Q: What does B2GP-PLYP-D3(BJ)//ωB97X-D3(BJ) give for the gas-phase dissociative ionization e⁻ + BBr3(NHMe2) → BBr2(NHMe2)⁺ + Br + 2 e⁻ (remark: not checked against measurements)?
A: The 0 K thermochemical threshold energy is 9.36 eV.